Calculations on Al12MoNbTi2 (space group Pmmm) ((100) biaxial strain, ε = -1.5%) with GGA-PBEsol yield an electronic density of states near the Fermi level (within about 0.4 eV) of 0.315 states/eV per atom, a strain energy of 5.898 meV atom⁻¹ and a mean biaxial stress (tension positive) of -4.013 GPa.